bare a-InGaZnO4, Zn atom (bonded to 2 C, and to O and Zn of the surface) of intact adsorbed ZnEt2, θ = 0.86 nm⁻² by HSE06 ΔSCF on r2SCAN+rVV10 geometries (remark: its lab check passed, but had no case like this; one small patch, and a learned potential made the glass; at best metastable, as a reacted form is lower) -> core-level Zn 2p3/2 binding-energy shift (relative to the substrate's own line) 0.75 eV
interstitial H in amorphous In-Ga-Zn oxide (In:Ga:Zn = 4:1:1), 174-atom sample no. 1 by HSE06 + transition-state theory with r2SCAN prefactors (remark: a learned potential made the glass; the activation energy is too high, to judge by measurements) -> log10 of the defect's diffusivity in cm²/s (charge +1, at 100 °C) -22.1, log10 of the defect's diffusivity in cm²/s (charge +1, at 200 °C) -17.7, log10 of the defect's diffusivity in cm²/s (charge +1, at 300 °C) -14.8, log10 of the defect's diffusivity in cm²/s (charge +1, at 400 °C) -12.8
bare RuAl(110), surface Ru atom (bonded to 6 Al and 4 Ru, and to Cl and In of the adsorbate; 0.1 Å above the adsorbate-free surface's top heavy atom) beside reacted InCl3 (split into ClIn (on Ru) and 2 × Cl (on Al and Ru)), coverage 1.00 per nm² by r2SCAN on r2SCAN+rVV10 geometries (remark: other products may be lower) -> Bader charge of Ru (ground state) -1.54 e, Bader charge of Ru (with the core hole, counting its charge) -1.41 e
an isolated pair of neutral Fe and Co atoms, lowest electronic state found, relative to the separate atoms by scalar-relativistic LDA (remark: not checked against measurements) -> interaction energy (1.2 Å apart) 15.33 eV, interaction energy (1.3 Å apart) 7.241 eV, interaction energy (1.4 Å apart) 2.277 eV, interaction energy (1.5 Å apart) -0.846 eV, interaction energy (1.6 Å apart) -2.744 eV, interaction energy (1.8 Å apart) -4.207 eV